compound  space group  method  mh* (18° from b) [m_e]  hole effective mass mh* at 3° from [100] [m_e]  hole effective mass at 2° from the normal to the ab plane [m_e]
C13H10BrN3O2  P-1  r²SCAN+rVV10  4.0  12  27